Relaxed structures from a DFT study of the gas-phase protolysis RhF6 + CH3CH(CH3)OH → Rh(CH3CH(CH3)O)F5 + HF

They can include metastable forms and fragments. Learned potentials proposed many of the starting structures.

A free molecule (3 C, 5 F, 7 H, 1 O and 1 Rh atoms, doublet), relaxed in ωB97X-D3(BJ):
17
pbc="F F F"
Rh -1.325 -1.39 -1.036
C 1.234 1.863 -0.11
H 1.326 2.029 -1.193
H 0.591 2.645 0.32
H 2.234 1.93 0.342
C 0.659 0.479 0.157
H 1.28 -0.344 -0.234
C 0.449 0.21 1.693
H 0.029 -0.79 1.851
H -0.203 0.981 2.124
H 1.454 0.27 2.136
O -0.625 0.39 -0.339
F -1.98 -2.949 -1.708
F -0.022 -2.328 -0.074
F -2.394 -1.403 0.434
F -0.113 -1.159 -2.379
F -2.595 -0.436 -1.985

A free molecule (3 C, 5 F, 7 H, 1 O and 1 Rh atoms, quartet), relaxed in ωB97X-D3(BJ):
17
pbc="F F F"
Rh -1.027 0.439 1.893
C 0.145 0.485 -2.125
H -0.454 -0.285 -2.635
H -0.401 1.439 -2.143
H 1.099 0.613 -2.658
C 0.442 0.078 -0.684
H 1.041 0.829 -0.145
C 1.165 -1.303 -0.602
H 2.133 -1.164 -1.106
H 0.578 -2.072 -1.121
H 1.331 -1.585 0.445
O -0.756 -0.155 -0.019
F -1.288 0.99 3.608
F -2.721 1.019 1.432
F -1.679 -1.233 2.175
F -0.306 2.037 1.37
F 0.698 -0.133 2.317

The reactants' complex (3 C, 6 F, 8 H, 1 O and 1 Rh atoms, quartet), relaxed in ωB97X-D3(BJ):
19
pbc="F F F"
Rh 0.72 -2.042 1.676
F -1.102 -1.204 1.42
F 2.371 -2.758 1.895
F 1.068 -1.725 -0.143
F 1.285 -0.335 2.013
F 0.368 -2.294 3.468
F -0.054 -3.615 1.248
C -0.776 0.24 -1.79
H -1.731 0.679 -2.11
H -0.036 0.31 -2.6
H -0.9 -0.812 -1.506
C -0.181 1.074 -0.596
H 0.74 0.52 -0.317
C 0.056 2.531 -0.937
H 0.451 3.066 -0.061
H -0.879 3.015 -1.257
H 0.792 2.608 -1.751
O -1.1 0.924 0.418
H -1.092 -0.182 0.929
